First-principles data

According to ωB97M-V//ωB97X-D3(BJ), the gas-phase dissociative ionization e⁻ + WO2(OH) → WO2 + OH⁺ + 2 e⁻ (remark: not checked against measurements; spin-contaminated) has a thermochemical threshold at 0 K of 18.30 eV.
According to ωB97M-V//ωB97X-D3(BJ), the gas-phase ion-pair formation e⁻ + PtO3 → PtO2⁺ + O⁻ + e⁻ (remark: not checked against measurements; unsure, as CCSD(T) disagrees; the double hybrid and the other functionals disagree; spin-contaminated) has a thermochemical threshold at 0 K of 12.18 eV.
At the PBE0-D3(BJ)//ωB97X-D3(BJ) level, the gas-phase dissociative ionization e⁻ + SiF3(OtBu) → SiF3 + OtBu⁺ (rearranged) + 2 e⁻ (remark: not checked against measurements) shows a thermochemical threshold at 0 K of 11.13 eV.
According to PBE0-D3(BJ)//ωB97X-D3(BJ), the gas-phase dissociative ionization e⁻ + ZnCpCl → ZnCl⁺ + Cp + 2 e⁻ (remark: not checked against measurements) has a thermochemical threshold at 0 K of 11.78 eV.